ωB97X-D3(BJ) gives the transition state for gas-phase ligand exchange between InH(CH$_{3}$)$_{2}$ and SiH$_{4}$ to give InH$_{2}$(CH$_{3}$) and SiH$_{3}$CH$_{3}$ (singlet path) a In-C distance (breaking bond) of 2.37 Å, a In-C Mayer bond order (breaking bond) of 0.44, a Si-H distance (breaking bond) of 1.69 Å, a Si-H Mayer bond order (breaking bond) of 0.51, a In-H distance (forming bond) of 1.85 Å and a In-H Mayer bond order (forming bond) of 0.40.